| Compound | Space group | System | Theory | DFT-HSE06 adsorption energy of atomic oxygen [eV] | OH adsorption energy (HSE06) [eV] | HSE06 adsorption energy of O relative to that of OH [eV] |
|---|---|---|---|---|---|---|
| Cu7Au5 | C2/m | (001) surface | the study of adsorption in HSE06 (starting from r²SCAN's structures) | 2.05 | 0.69 | 1.37 |